Computed values

Crystal  Symmetry  Functional  Result
MnAl6Si2  P-62m  PBEsol  elastic stiffness constant C33 129.2 GPa; elastic stiffness constant C44 64.81 GPa; isotropic Poisson ratio (VRH) 0.260; longitudinal wave velocity of the polycrystalline aggregate 7.401 km/s; isotropic aggregate V_S 4.214 km/s; Θ_D (elastic) 563.8 K
AgAlSiSe4  I-4  PBEsol  elastic stiffness constant C33 56.06 GPa; elastic stiffness constant C44 29.72 GPa; ω_max(Γ) of the simulation cell 414.8 cm-1; isotropic Poisson ratio (VRH) 0.270; longitudinal wave velocity of the polycrystalline aggregate 3.718 km/s; isotropic aggregate V_S 2.087 km/s
In4Ga3As4Sb3  R3m  PBEsol  elastic stiffness constant C33 104.7 GPa; elastic stiffness constant C44 23.20 GPa; isotropic Poisson ratio (VRH) 0.280; Vickers hardness H_V from an empirical formula 4.071 GPa
SrPd2Ga3  P6/mmm  PBEsol  elastic stiffness constant C33 186.5 GPa; elastic stiffness constant C44 41.66 GPa; isotropic Poisson ratio (VRH) 0.312
TaW3Mo2  P4/mmm  r2SCAN  elastic stiffness constant C33 499.9 GPa; elastic stiffness constant C44 115.3 GPa; isotropic Poisson ratio (VRH) 0.294; longitudinal wave velocity of the polycrystalline aggregate 5.402 km/s; isotropic aggregate V_S 2.919 km/s; Θ_D (elastic) 384.1 K
Sc4SbTe3  I4/mmm  PBEsol  elastic stiffness constant C33 164.5 GPa; elastic stiffness constant C44 18.91 GPa; isotropic Poisson ratio (VRH) 0.290; longitudinal wave velocity of the polycrystalline aggregate 4.471 km/s; isotropic aggregate V_S 2.429 km/s; Θ_D (elastic) 278.0 K
Y3Ir2RhZn3  P-62m  PBEsol  elastic stiffness constant C33 150.9 GPa; elastic stiffness constant C44 57.42 GPa; isotropic Poisson ratio (VRH) 0.351
LaCu3Ge2  P63/mmc  PBEsol  elastic stiffness constant C33 158.2 GPa; elastic stiffness constant C44 45.64 GPa; isotropic Poisson ratio (VRH) 0.341; longitudinal wave velocity of the polycrystalline aggregate 4.513 km/s; isotropic aggregate V_S 2.215 km/s; Θ_D (elastic) 289.2 K
SrCuNiP2  I-4m2  PBEsol  elastic stiffness constant C33 167.9 GPa; elastic stiffness constant C44 94.75 GPa; isotropic Poisson ratio (VRH) 0.220; longitudinal wave velocity of the polycrystalline aggregate 5.897 km/s; isotropic aggregate V_S 3.533 km/s; Θ_D (elastic) 468.3 K
SrCaNCl  R3m  PBEsol  elastic stiffness constant C33 103.4 GPa; elastic stiffness constant C44 32.16 GPa; isotropic Poisson ratio (VRH) 0.245; longitudinal wave velocity of the polycrystalline aggregate 5.404 km/s; isotropic aggregate V_S 3.141 km/s; Θ_D (elastic) 380.1 K
Y3Sc2Sb3  P63/mcm  HSE03  elastic stiffness constant C33 145.0 GPa; elastic stiffness constant C44 41.08 GPa; isotropic Poisson ratio (VRH) 0.252
Ti2CrAg  P4/mmm  PBEsol  elastic stiffness constant C33 153.9 GPa; elastic stiffness constant C44 33.95 GPa; isotropic Poisson ratio (VRH) 0.382
Zr3Pd2Al  P4/mmm  PBEsol  elastic stiffness constant C33 202.6 GPa; elastic stiffness constant C44 80.03 GPa; isotropic Poisson ratio (VRH) 0.334; longitudinal wave velocity of the polycrystalline aggregate 5.016 km/s; isotropic aggregate V_S 2.506 km/s; Θ_D (elastic) 319.7 K
Pt2Zn4AlSi  P-6m2  PBEsol  elastic stiffness constant C33 265.1 GPa; elastic stiffness constant C44 34.69 GPa; isotropic Poisson ratio (VRH) 0.335; longitudinal wave velocity of the polycrystalline aggregate 4.699 km/s; isotropic aggregate V_S 2.340 km/s; Θ_D (elastic) 316.6 K
ZrTi4  I4/m  PBEsol  elastic stiffness constant C33 132.4 GPa; elastic stiffness constant C44 59.34 GPa; isotropic Poisson ratio (VRH) 0.347; longitudinal wave velocity of the polycrystalline aggregate 5.473 km/s; isotropic aggregate V_S 2.646 km/s; Θ_D (elastic) 339.3 K
TaPt4Zn3  P4/mmm  HSE06  elastic stiffness constant C33 261.5 GPa; elastic stiffness constant C44 99.48 GPa; isotropic Poisson ratio (VRH) 0.308
CsKNaP  P-3m1  PBEsol  elastic stiffness constant C33 6.85 GPa; elastic stiffness constant C44 9.59 GPa; isotropic Poisson ratio (VRH) 0.210; longitudinal wave velocity of the polycrystalline aggregate 2.715 km/s; isotropic aggregate V_S 1.644 km/s; Θ_D (elastic) 167.2 K
Sc2Pt3Sn  P-3m1  PBEsol  elastic stiffness constant C33 208.7 GPa; elastic stiffness constant C44 15.47 GPa; isotropic Poisson ratio (VRH) 0.417; longitudinal wave velocity of the polycrystalline aggregate 3.850 km/s; isotropic aggregate V_S 1.452 km/s; Θ_D (elastic) 189.1 K
BeNa2SnSe4  I-42m  PBEsol  elastic stiffness constant C33 67.16 GPa; elastic stiffness constant C44 1.05 GPa; ω_max(Γ) of the simulation cell 511.1 cm-1; isotropic Poisson ratio (VRH) 0.414
Y5AuSe4  I4/m  PBEsol  elastic stiffness constant C33 199.2 GPa; elastic stiffness constant C44 26.15 GPa; isotropic Poisson ratio (VRH) 0.279; longitudinal wave velocity of the polycrystalline aggregate 4.533 km/s; isotropic aggregate V_S 2.511 km/s; Θ_D (elastic) 290.8 K
Hf2InAl  P4/mmm  r2SCAN  elastic stiffness constant C33 178.5 GPa; elastic stiffness constant C44 82.93 GPa; isotropic Poisson ratio (VRH) 0.276; longitudinal wave velocity of the polycrystalline aggregate 4.276 km/s; isotropic aggregate V_S 2.377 km/s; Θ_D (elastic) 290.7 K
AlMgZnSbO6  R3  PBEsol  elastic stiffness constant C33 297.2 GPa; elastic stiffness constant C44 89.54 GPa; ω_max(Γ) of the simulation cell 715.2 cm-1; mixing energy relative to AlZn2SbO6 and AlMg2SbO6 in the R3 structure 2.872 meV per atom; isotropic Poisson ratio (VRH) 0.284; longitudinal wave velocity of the polycrystalline aggregate 7.681 km/s
Zr2VCo3  R-3m  r2SCAN  elastic stiffness constant C33 331.7 GPa; elastic stiffness constant C44 52.14 GPa; isotropic Poisson ratio (VRH) 0.306; longitudinal wave velocity of the polycrystalline aggregate 6.080 km/s; isotropic aggregate V_S 3.212 km/s; Θ_D (elastic) 442.8 K
Hf2MoSi2  P4/mbm  PBEsol  elastic stiffness constant C33 274.2 GPa; elastic stiffness constant C44 146.9 GPa; isotropic Poisson ratio (VRH) 0.231; longitudinal wave velocity of the polycrystalline aggregate 5.767 km/s; isotropic aggregate V_S 3.410 km/s; Θ_D (elastic) 443.4 K
AlB3P2As2  P3m1  PBEsol  elastic stiffness constant C33 290.9 GPa; elastic stiffness constant C44 57.78 GPa; isotropic Poisson ratio (VRH) 0.256; Vickers hardness H_V from an empirical formula 10.07 GPa; longitudinal wave velocity of the polycrystalline aggregate 7.213 km/s; isotropic aggregate V_S 4.134 km/s
NiCu3Al6  P3m1  PBEsol  elastic stiffness constant C33 272.1 GPa; elastic stiffness constant C44 63.93 GPa; isotropic Poisson ratio (VRH) 0.259; longitudinal wave velocity of the polycrystalline aggregate 6.692 km/s; isotropic aggregate V_S 3.818 km/s; Θ_D (elastic) 521.3 K
MgPb3S2Se2  R3m  PBEsol  elastic stiffness constant C33 90.29 GPa; elastic stiffness constant C44 43.57 GPa; isotropic Poisson ratio (VRH) 0.286; longitudinal wave velocity of the polycrystalline aggregate 3.709 km/s; isotropic aggregate V_S 2.031 km/s; Θ_D (elastic) 230.7 K
Zr8NO2  P-3m1  PBEsol  elastic stiffness constant C33 154.4 GPa; elastic stiffness constant C44 54.74 GPa; isotropic Poisson ratio (VRH) 0.383; longitudinal wave velocity of the polycrystalline aggregate 5.221 km/s; isotropic aggregate V_S 2.274 km/s; Θ_D (elastic) 291.6 K
ZrCoBC  P4/nmm  PBEsol  elastic stiffness constant C33 442.0 GPa; elastic stiffness constant C44 114.0 GPa; isotropic Poisson ratio (VRH) 0.270; longitudinal wave velocity of the polycrystalline aggregate 7.842 km/s; isotropic aggregate V_S 4.402 km/s; Θ_D (elastic) 669.3 K
Pt2Ni3Cu5  P-6m2  PBEsol  elastic stiffness constant C33 339.1 GPa; elastic stiffness constant C44 52.62 GPa; isotropic Poisson ratio (VRH) 0.331
BeSe  P-3m1  rev-vdW-DF2  elastic stiffness constant C33 36.92 GPa; elastic stiffness constant C44 5.80 GPa; isotropic Poisson ratio (VRH) 0.260
AuCuIn  I4mm  PBEsol  elastic stiffness constant C33 169.2 GPa; elastic stiffness constant C44 39.61 GPa; isotropic Poisson ratio (VRH) 0.420